Computed values

Calculations on a surface O atom (bonded to 3 Zr, and to C of the adsorbate; 0.4 Å below the adsorbate-free surface's top heavy atom) beside intact adsorbed acetic acid on clean monoclinic ZrO2(-111) surface (adsorption density 0.75 nm⁻²) with r2SCAN+rVV10 (remark: at best metastable, as a reacted form is lower) yield a minimum O–Zr bond length of 2.24 angstrom, a longest O–Zr bond length of 2.46 angstrom and a surface–adsorbate O–C bond length of 1.43 angstrom.